First-principles data

1. amorphous HfO₂ film surface with an areal OH density of 6.7/nm², reaction Hf(NMe2)4 → HfC8H24N4(H)* (in which the surface's O-H bond parts, with what it took from the surface in brackets; Hf(NMe2)4 = tetrakis(dimethylamido)hafnium) at a full inhibitor layer of phenylphosphonic acid (bound by PhPO3H2 + OH* → PC6H5O3* + H* + H2O; 3.3 per nm²), 1.19 nm² surface unit cell, gas-phase pressure of 10 Pa: transition-state theory on HSE06-D3(BJ)//r2SCAN+rVV10 (remark: not checked against measurements; one patch of a glass that a learned potential made; the product can fall back, so it assumes a further step that takes 1 s; with estimated vibrations) log10 of the net rate per site in s⁻¹, ignoring competing reactions (150 °C) -17.8, log10 of the net rate per site in s⁻¹, ignoring competing reactions (250 °C) -18.4, log10 of the net rate per site in s⁻¹, ignoring competing reactions (350 °C) -18.8
2. amorphous SiO2 with 4.1 OH per nm², reaction O-H* + Ru(EtCp)2 → O-Ru(EtCp)* + EtCpH (Ru(EtCp)2 = bis(ethylcyclopentadienyl)ruthenium) at a full inhibitor layer of benzotriazole (bound by benzotriazole + OH* → C6H4N3* + H2O; 2.1 per nm²), less one molecule per cell,, 1.45 nm² cell, gas at 10 Pa: transition-state theory on ωB97M-V//r2SCAN+rVV10 (remark: not checked against measurements; one patch of a glass that a learned potential made; the reference layer relaxed to a lower form; the slab has a lower form; with estimated vibrations) log10 of the net rate per site in s⁻¹, ignoring competing reactions (150 °C) -13.8, log10 of the net rate per site in s⁻¹, ignoring competing reactions (250 °C) -10.7, log10 of the net rate per site in s⁻¹, ignoring competing reactions (350 °C) -8.9
3. Ru(0001) (clean surface), reaction HfCl4 → HfCl3* + Cl* at a full inhibitor layer of butyltrihydroxysilane (bound by Si(nBu)(OH)3 → SiC4H11O3* + ½ H2; 5.1 per nm²), less one molecule per cell,, 1.57 nm² surface unit cell, gas-phase pressure of 10 Pa: transition-state theory on r2SCAN+rVV10 (remark: not checked against measurements; from a constrained structure, not a true saddle; the rate leaves out the wait in a deeper state, so may be far too fast; the reference layer relaxed to a lower form; the top may be a constrained point on the way into the layer; with estimated vibrations) log10 of the net rate per site in s⁻¹, ignoring competing reactions (150 °C) -2.5, log10 of the net rate per site in s⁻¹, ignoring competing reactions (250 °C) -2.1, log10 of the net rate per site in s⁻¹, ignoring competing reactions (350 °C) -1.8
4. W(110) (clean surface), reaction Si(OH)(OtBu)3 → Si(OtBu)3* + OH* (Si(OH)(OtBu)3 = tris(tert-butoxy)(hydroxy)silane) at a full inhibitor layer of butanethiol (bound by BuSH → C4H9S* + ½ H2; 6.1 per nm²), 1.48 nm² surface unit cell, gas-phase pressure of 10 Pa: transition-state theory on rev-vdW-DF2//r2SCAN+rVV10 (remark: not checked against measurements; a surface atom is drawn up, over an unknown barrier; from a constrained structure, not a true saddle; its electronic state is in doubt; the final products' energy is unknown; with estimated vibrations) log10 of the net rate per site in s⁻¹, ignoring competing reactions (150 °C) -117.5, log10 of the net rate per site in s⁻¹, ignoring competing reactions (250 °C) -95.9, log10 of the net rate per site in s⁻¹, ignoring competing reactions (350 °C) -81.2
5. Cu(111) (clean surface), reaction CoCp(CO)2 → Co(C5H5)(CO)* + CO* (CoCp(CO)2 = dicarbonyl(cyclopentadienyl)cobalt) at a full inhibitor layer of acetylacetone (enol) (bound by Hacac → C5H7O2* + ½ H2; 2.7 per nm²), 1.48 nm² surface unit cell, gas-phase pressure of 10 Pa: transition-state theory on rev-vdW-DF2//r2SCAN+rVV10 (remark: not checked against measurements; a higher saddle may lie on the way; the inhibitors move aside, over an unknown barrier; the product can fall back, so it assumes a further step that takes 1 s; with estimated vibrations) log10 of the net rate per site in s⁻¹, ignoring competing reactions (150 °C) -9.4, log10 of the net rate per site in s⁻¹, ignoring competing reactions (250 °C) -10.2, log10 of the net rate per site in s⁻¹, ignoring competing reactions (350 °C) -10.6
6. clean TiN(100), reaction C2H5* + H2 → C2H6 + H* at a full inhibitor layer of iodoethane (bound by EtI → C2H5* + I*; 1.7 per nm²), 1.78 nm² surface unit cell, gas-phase pressure of 10 Pa: transition-state theory on optB88-vdW//r2SCAN+rVV10 (remark: r2SCAN+rVV10 missed its lab check on layers' densities and losses; the loss may only thin the layer) log10 of the net rate per site in s⁻¹, ignoring competing reactions (150 °C) -4.2, log10 of the net rate per site in s⁻¹, ignoring competing reactions (250 °C) -3.0, log10 of the net rate per site in s⁻¹, ignoring competing reactions (350 °C) -2.2, log10 of the net rate per site in s⁻¹, ignoring competing reactions (450 °C) -1.6
7. beta-Si₃N₄ (0001) with 6.0 OH and 6.0 NH groups per nm², reaction Ru(C6H6)(chd) → Ru(C6H6)* + chd (Ru(C6H6)(chd) = (benzene)(1,3-cyclohexadiene)ruthenium), 1.50 nm² surface unit cell, gas-phase pressure of 10 Pa: transition-state theory on r2SCAN+rVV10 (remark: this method missed its lab check on sticking probabilities; a higher saddle may lie on the way; a lower path may exist; a structure isn't fully relaxed; the saddle covers only part of the step; the saddle may be that of another motion; the slab has a lower form; with estimated vibrations) log10 of the net rate per site in s⁻¹, ignoring competing reactions (150 °C) -38.0, log10 of the net rate per site in s⁻¹, ignoring competing reactions (250 °C) -31.1, log10 of the net rate per site in s⁻¹, ignoring competing reactions (350 °C) -26.3, log10 of the net rate per site in s⁻¹, ignoring competing reactions (450 °C) -22.9
8. amorphous RuO₂ film on Ru(0001) bearing 3.8 OH/nm² (model of the native oxide on Ru), reaction C5H7O2* + H* → Hacac at a full inhibitor layer of acetylacetone (enol) (bound by Hacac + OH* → C5H7O2* + H2O; 2.5 per nm²), A = 1.57 nm² per cell: transition-state theory on rev-vdW-DF2//r2SCAN+rVV10 (remark: r2SCAN+rVV10 missed its lab check on layers' densities and losses; a higher saddle may lie on the way; a structure isn't fully relaxed; its electronic state is in doubt; one patch of a glass that a learned potential made; other bonds change too; the loss may only thin the layer) log10 of the net rate per site in s⁻¹, ignoring competing reactions (150 °C) -11.9, log10 of the net rate per site in s⁻¹, ignoring competing reactions (250 °C) -6.9, log10 of the net rate per site in s⁻¹, ignoring competing reactions (350 °C) -3.5, log10 of the net rate per site in s⁻¹, ignoring competing reactions (450 °C) -1.0
9. amorphous Al₂O₃ with a surface F density of 7.2 nm⁻², reaction Ru(tmm)(CO)3 → Ru(tmm)(CO)2* + CO (Ru(tmm)(CO)3 = tricarbonyl(trimethylenemethane)ruthenium) at a full inhibitor layer of aniline (bound by aniline → aniline*; 0.9 per nm²), 1.11 nm² surface unit cell, gas-phase pressure of 10 Pa: transition-state theory on r2SCAN+rVV10 (remark: not checked against measurements; an unconfirmed saddle; one patch of a glass that a learned potential made; the slab has a lower form; with estimated vibrations) log10 of the net rate per site in s⁻¹, ignoring competing reactions (150 °C) -14.9, log10 of the net rate per site in s⁻¹, ignoring competing reactions (250 °C) -12.2, log10 of the net rate per site in s⁻¹, ignoring competing reactions (350 °C) -10.4
10. a-MoO₃ with 4.1 OH/nm² (Mo native oxide model), reaction O-H* + Ru(EtCp)(dmpd) → O-Ru(dmpd)* + EtCpH (Ru(EtCp)(dmpd) = (2,4-dimethylpentadienyl)(ethylcyclopentadienyl)ruthenium), 1.46 nm² surface unit cell, gas-phase pressure of 10 Pa: transition-state theory on r2SCAN+rVV10 (remark: this method missed its lab check on sticking probabilities; a spin crossing wasn't calculated; an approximate top, which may be no true saddle; an electron probably moves on adsorption; its electronic state is in doubt; one patch of a glass that a learned potential made; the adsorbed molecule is an ion; the path was followed in a higher electronic state; with estimated vibrations) log10 of the net rate per site in s⁻¹, ignoring competing reactions (150 °C) -6.8, log10 of the net rate per site in s⁻¹, ignoring competing reactions (250 °C) -3.3, log10 of the net rate per site in s⁻¹, ignoring competing reactions (350 °C) -1.5, log10 of the net rate per site in s⁻¹, ignoring competing reactions (450 °C) -1.4